Within r2SCAN+rVV10, LiAg5Br2Cl4 [Amm2] is found to have a mean Li Bader volume of 3.5 Å^3, a mean Ag Bader volume of 20.6 Å^3, a mean Br Bader volume of 29.5 Å^3 and a mean Cl Bader volume of 28.5 Å^3.
V3Rh2Pt [Imma] was studied in DFT (r2SCAN), where its slope of ln(magnetic moment) vs. ln(volume) equals 5.99 and its bulk modulus (K) equals 226 GPa.